compound; space group; functional; result
YNiIO6; No. 149; DFT (r2SCAN); "shortest I–O distance 1.88 Å; shortest Ni–O distance 2.04 Å; shortest Y–O distance 2.29 Å"
ordered BaMg2In0.5Ga1.5; No. 115; DFT (r2SCAN); "N_5d(E_F) of Ba in states/(eV·Ba atom) 0.75; N_5s(E_F) of In in states/(eV·In atom) 0.053; N_5p(E_F) of In in states/(eV·In atom) 0.58; N_4s(E_F) of Ga in states/(eV·Ga atom) 0.038; N_4p(E_F) of Ga in states/(eV·Ga atom) 0.93"
HfMn2; No. 194; DFT (r2SCAN); bulk elastic modulus 93 GPa
TaNi2Zn; No. 123; DFT (r2SCAN); "density of states at the Fermi energy including spin-orbit interaction 0.55 per eV per atom; atomization energy per atom with SOC 4.76 eV/atom"